DFT results

With DD-RSH-CAM, we obtain for an In substitutional on Cd (InCd) in Cd₂HgS₃ (Cmc2₁) a transition level above valence band (+1/0) of 2.04 eV and a transition level below conduction band (+1/0) of 0.01 eV.

Calculations on an Al substitutional on Be (AlBe) in Be₂MgTe₃ (Cc) (crystallographic site 4a located at 0.5, 0.24, 0.99) with DD-RSH-CAM (remark: further charges may be stable) yield a transition level above valence band (+1/-1) of 2.53 eV and a transition level below conduction band (+1/-1) of 0.57 eV.

With DD-RSH-CAM, we obtain for an Ag monovacancy (VAg) in AgCdCuSe₄Si (I-4) a transition level above valence band (0/-1) of 0.07 eV and a transition level below conduction band (0/-1) of 1.78 eV.

Calculations on a pair made of a Ge substitutional on Zr and a N substitutional on O (GeZr–NO) in monoclinic zirconium dioxide with PBE0 yield a transition level above valence band (+4/+3) of 1.42 eV, a transition level above valence band (+3/+1) of 2.49 eV, a transition level above valence band (+1/-1) of 2.57 eV and a transition level above valence band (-1/-3) of 4.60 eV.